NbN (niobium nitride) [I41md, no. 109], (110) surface, 6.1 Å thick layer by HSE06 => ionisation energy 3.04 eV